Computed values

B at the Σ9 (221)[1-10] symmetric tilt grain boundary in bcc W (substituting for W, 1.11 solute atoms per nm²) was studied in DFT-r2SCAN, where its shortest B-W distance equals 2.26 Å, its Bader charge of the B solute equals -1.02 e and its expansion normal to the boundary, relative to the clean one equals -0.10 Å.